Formula & System & Theory & Remark & Result \\
\hline
Ga-Zn-O in the amorphous phase (Ga:Zn at. ratio 1:1) & O atom (neighbours Ga at 1.93 Å (which has 5 O), Ga at 1.95 Å (4 O), Zn at 2.01 Å (4 O), Zn at 2.22 Å (4 O); 2.64 Å from the defect) at an O vacancy (charge 0; the missing O was bonded to 1 Ga and 3 Zn; nearest metals Zn at 1.4 Å, Zn at 1.8 Å, Zn at 2.1 Å, Ga at 2.2 Å and Ga at 3.5 Å), broadened by 1 eV, energy scale aligned to the experimental peak of ZnO & r²SCAN with half a core hole & not checked against measurements; a learned potential made the glass & O K-edge XAS peak cross-section (1st of 3 peaks) 1.23 Mb; O K-edge XAS intensity at the top of peak 2 of 3 (as a cross section) 0.69 Mb; σ$_{abs}$ at the 3rd of 3 O K-edge peaks 0.88 Mb \\
amorphous mixed oxide of indium, gallium and zinc in the atomic proportions 1:4:1 & O atom (neighbours Ga at 1.87 Å (which has 5 O), Ga at 1.92 Å (5 O), In at 2.10 Å (5 O)), defect-free quenched configuration #8, spectral broadening 1 eV, measured ZnO peak used as the energy calibration standard & r²SCAN with a full core hole & not checked against measurements; a learned potential made the glass & O K-edge XAS peak cross-section (1st of 2 peaks) 1.12 Mb; O K-edge XAS intensity at the top of peak 2 of 2 (as a cross section) 1.00 Mb \\
amorphous mixed oxide of indium, gallium and zinc in the atomic proportions 2:3:1 & O atom (neighbours Ga at 1.84 Å (which has 4 O), Ga at 1.91 Å (5 O), In at 2.22 Å (5 O); 2.49 Å from the defect) at an O vacancy (charge 0; the missing O was bonded to 1 In and 2 Ga; nearest metals Ga at 1.5 Å, In at 1.9 Å, Ga at 2.4 Å, Ga at 3.3 Å and Ga at 3.7 Å), broadened by 1 eV, energy scale aligned to the experimental peak of ZnO & r²SCAN with half a core hole & not checked against measurements; a learned potential made the glass & O K-edge XAS peak cross-section (1st of 2 peaks) 1.08 Mb; O K-edge XAS intensity at the top of peak 2 of 2 (as a cross section) 0.90 Mb \\
In-Zn-O in the amorphous phase (In:Zn at. ratio 1:2) & O atom (neighbours Zn at 2.00 Å (which has 3 O), Zn at 2.02 Å (4 O), In at 2.11 Å (4 O), In at 2.31 Å (6 O); 2.66 Å from the defect) at an O vacancy (charge 0; the missing O was bonded to 2 In and 2 Zn; nearest metals In at 1.8 Å, Zn at 1.8 Å, Zn at 2.5 Å, In at 2.7 Å and Zn at 3.1 Å), broadened by 1 eV, energy scale aligned to the experimental peak of ZnO & r²SCAN with a full core hole & not checked against measurements; a learned potential made the glass & O K-edge XAS peak cross-section (1st of 2 peaks) 1.05 Mb; O K-edge XAS intensity at the top of peak 2 of 2 (as a cross section) 0.43 Mb \\
In-Zn-O in the amorphous phase (In:Zn at. ratio 5:1) & O atom (of a hydroxyl; neighbours In at 2.14 Å (which has 5 O), In at 2.22 Å (6 O), In at 2.33 Å (5 O); H at 1.001 Å; 1.0 Å from the defect) at interstitial H (charge +1; as a hydroxyl; nearest metals In at 2.5 Å, In at 2.6 Å, In at 2.7 Å, In at 2.9 Å and In at 3.0 Å), broadened by 1 eV, energy scale aligned to the experimental peak of ZnO & r²SCAN with half a core hole & not checked against measurements; a learned potential made the glass & O K-edge XAS peak cross-section (1st of 2 peaks) 0.83 Mb; O K-edge XAS intensity at the top of peak 2 of 2 (as a cross section) 1.51 Mb \\
amorphous mixed oxide of indium, gallium and zinc in the atomic proportions 1:3:6 & O atom (neighbours Ga at 1.87 Å (which has 4 O), Zn at 1.99 Å (4 O), Zn at 2.02 Å (4 O), Zn at 2.26 Å (3 O); 3.45 Å from the defect) at an O vacancy (charge 0; the missing O was bonded to 4 Zn; nearest metals Zn at 1.6 Å, Zn at 1.8 Å, Zn at 1.8 Å, Zn at 2.9 Å and Zn at 3.1 Å), broadened by 1 eV, energy scale aligned to the experimental peak of ZnO & r²SCAN with half a core hole & not checked against measurements; a learned potential made the glass & O K-edge XAS cross section at the maximum of the sole peak 1.50 Mb \\
amorphous mixed oxide of indium, gallium and zinc in the atomic proportions 3:2:1 & O atom (neighbours Ga at 1.87 Å (which has 4 O), Zn at 1.95 Å (4 O), In at 2.07 Å (4 O); 3.2 Å from the defect) at an O vacancy (charge +2; the missing O was bonded to 1 In and 2 Ga; nearest metals In at 1.9 Å, Ga at 2.2 Å, Ga at 2.7 Å, Ga at 3.4 Å and Ga at 3.5 Å), broadened by 1 eV, energy scale aligned to the experimental peak of ZnO & LAK with a full core hole on r²SCAN geometries & not checked against measurements; a learned potential made the glass; includes a lasting rearrangement of the glass & O K-edge XAS peak cross-section (1st of 2 peaks) 1.30 Mb; O K-edge XAS intensity at the top of peak 2 of 2 (as a cross section) 0.43 Mb \\
In-Ga-O in the amorphous phase (In:Ga at. ratio 2:1) & O atom (neighbours Ga at 1.82 Å (which has 4 O), In at 2.17 Å (6 O), Ga at 2.23 Å (6 O), In at 2.28 Å (6 O)), quenched configuration 5, free of defects, after an energy-lowering rearrangement, broadening width 1 eV, measured ZnO peak used as the energy calibration standard & LAK with a full core hole on r²SCAN geometries & not checked against measurements; a learned potential made the glass & O K-edge XAS peak cross-section (1st of 3 peaks) 1.25 Mb; O K-edge XAS intensity at the top of peak 2 of 3 (as a cross section) 0.73 Mb; σ$_{abs}$ at the 3rd of 3 O K-edge peaks 0.77 Mb \\
amorphous form of In$_2$O$_3$ & O atom (neighbours In at 2.11 Å (which has 5 O), In at 2.14 Å (5 O), In at 2.33 Å (6 O), In at 2.39 Å (6 O); 2.53 Å from the defect) at an O vacancy (charge +2; the missing O was bonded to 3 In; nearest metals In at 2.3 Å, In at 2.3 Å, In at 2.6 Å, In at 3.0 Å and In at 3.5 Å), broadened by 1 eV, energy scale aligned to the experimental peak of ZnO & r²SCAN with half a core hole & not checked against measurements; a learned potential made the glass; includes a lasting rearrangement of the glass & O K-edge XAS peak cross-section (1st of 3 peaks) 1.11 Mb; O K-edge XAS intensity at the top of peak 2 of 3 (as a cross section) 0.89 Mb; σ$_{abs}$ at the 3rd of 3 O K-edge peaks 0.67 Mb \\
amorphous In-Ga-Zn oxide (In:Ga:Zn = 2:1:3) & O atom (neighbours Zn at 1.93 Å (which has 4 O), Zn at 1.95 Å (5 O), In at 2.05 Å (5 O)), defect-free, quenched sample 4, 1 eV broadening, energy scale calibrated to ZnO's measured peak & r²SCAN with half a core hole & not checked against measurements; a learned potential made the glass & O K-edge XAS peak cross-section (1st of 3 peaks) 1.00 Mb; O K-edge XAS intensity at the top of peak 2 of 3 (as a cross section) 1.25 Mb; σ$_{abs}$ at the 3rd of 3 O K-edge peaks 0.68 Mb \\
a-InGaZnO$_4$ at a low density of 4.75 g/cm³ & O atom (of a hydroxyl; neighbours In at 2.20 Å (which has 4 O), In at 2.25 Å (5 O), In at 2.34 Å (6 O); H at 0.972 Å; 0.97 Å from the defect) at interstitial H (charge +1; as a hydroxyl; nearest metals In at 2.5 Å, In at 2.6 Å, In at 2.7 Å, Zn at 2.9 Å and Ga at 3.2 Å), broadened by 1 eV, energy scale aligned to the experimental peak of ZnO & LAK with a full core hole on r²SCAN geometries & not checked against measurements; a learned potential made the glass & O K-edge XAS peak cross-section (1st of 2 peaks) 1.40 Mb; O K-edge XAS intensity at the top of peak 2 of 2 (as a cross section) 0.90 Mb \\
In-Zn-O in the amorphous phase (In:Zn at. ratio 2:1) & O atom (neighbours Zn at 1.92 Å (which has 4 O), In at 2.05 Å (5 O), In at 2.12 Å (5 O); 2.5 Å from the defect) at an O vacancy (charge +2; the missing O was bonded to 3 In and 1 Zn; nearest metals In at 2.3 Å, In at 2.5 Å, In at 2.6 Å, In at 2.8 Å and Zn at 2.9 Å), broadened by 1 eV, energy scale aligned to the experimental peak of ZnO & LAK with a full core hole on r²SCAN geometries & not checked against measurements; a learned potential made the glass; includes a lasting rearrangement of the glass & O K-edge XAS peak cross-section (1st of 5 peaks) 0.81 Mb; O K-edge XAS intensity at the top of peak 2 of 5 (as a cross section) 0.77 Mb; σ$_{abs}$ at the 3rd of 5 O K-edge peaks 0.64 Mb; O K-edge absorption cross section at the 4th of 5 peaks 0.51 Mb; O K-edge absorption cross section at the 5th of 5 peaks 0.39 Mb \\
amorphous mixed oxide of indium, gallium and zinc in the atomic proportions 3:1:2 & O atom (neighbours Ga at 1.86 Å (which has 4 O), In at 2.09 Å (5 O), In at 2.13 Å (5 O)), defect-free quenched configuration #5, spectral broadening 1 eV, measured ZnO peak used as the energy calibration standard & LAK with a full core hole on r²SCAN geometries & not checked against measurements; a learned potential made the glass & O K-edge XAS peak cross-section (1st of 3 peaks) 1.08 Mb; O K-edge XAS intensity at the top of peak 2 of 3 (as a cross section) 0.73 Mb; σ$_{abs}$ at the 3rd of 3 O K-edge peaks 0.53 Mb \\
amorphous In-Ga-Zn oxide (In:Ga:Zn = 1:3:2) & O atom (neighbours Ga at 1.81 Å (which has 4 O), Zn at 1.95 Å (4 O), In at 2.11 Å (5 O)), defect-free, quenched sample 7, 1 eV broadening, energy scale calibrated to ZnO's measured peak & r²SCAN with half a core hole & not checked against measurements; a learned potential made the glass & O K-edge XAS peak cross-section (1st of 3 peaks) 1.11 Mb; O K-edge XAS intensity at the top of peak 2 of 3 (as a cross section) 0.82 Mb; σ$_{abs}$ at the 3rd of 3 O K-edge peaks 0.74 Mb \\
amorphous mixed oxide of indium, gallium and zinc in the atomic proportions 2:1:1 & O atom (neighbours Ga at 1.90 Å (which has 4 O), In at 2.12 Å (5 O), In at 2.29 Å (6 O), In at 2.32 Å (5 O)), defect-free quenched configuration #5, spectral broadening 1 eV, measured ZnO peak used as the energy calibration standard & r²SCAN with a full core hole & not checked against measurements; a learned potential made the glass & O K-edge XAS peak cross-section (1st of 2 peaks) 1.14 Mb; O K-edge XAS intensity at the top of peak 2 of 2 (as a cross section) 0.76 Mb \\
Ga-Zn-O in the amorphous phase (Ga:Zn at. ratio 2:1) & O atom (neighbours Ga at 1.82 Å (which has 4 O), Ga at 1.87 Å (5 O), Ga at 1.92 Å (4 O)), defect-free quenched configuration #3, spectral broadening 1 eV, measured ZnO peak used as the energy calibration standard & r²SCAN with a full core hole & not checked against measurements; a learned potential made the glass & O K-edge XAS peak cross-section (1st of 2 peaks) 1.05 Mb; O K-edge XAS intensity at the top of peak 2 of 2 (as a cross section) 1.27 Mb \\